Computed values

Cu₂TlIn₆Bi (space group P4mm, No. 99) by DFT (r2SCAN) → V/N 25 Å³/atom
Li₂MgO₂ (space group P-3m1, No. 164) by DFT (r2SCAN) → theoretical bandgap 5.9 eV
ThPaW₂B₄ (space group Pmn2₁, No. 31) by DFT (r2SCAN) → density 13.23 g/cm³, energy relative to competing phases 122 meV/atom, cohesion energy 6.97 eV per atom, D(EF) 0.75 per eV per atom
ilmenite-type TiSnO3 (space group R-3) by r2SCAN+rVV10, averaged at 300 K → direction-averaged hole mass 0.46 mₑ
Cs₃Pb₂I₂Cl₅ (space group I4/mmm, No. 139) by hybrid DFT (HSE06) → theoretical bandgap 3.0 eV
Ba3PI3 (space group R3m) by r2SCAN+rVV10 → formation energy per atom -1.8 eV per atom
CrIr (space group P4/mmm, No. 123) by DFT (r2SCAN) → theoretical bandgap 0.0 eV
ScTaO₄ (scandium tantalate) (space group I4₁md, No. 109) by DFT (r2SCAN) → static dielectric constant 39